Within LDA, NiBi (space group P63/mmc) (on the lattice of NiSb) is found to have a net spin moment of 0.00 Bohr magnetons per atom.